We ran GGA-PBEsol on the (010) monoclinic SiGe surface (space group Cm) (7.9 Å thick hydrogen-passivated film) and found that its ionization energy is 4.56 eV.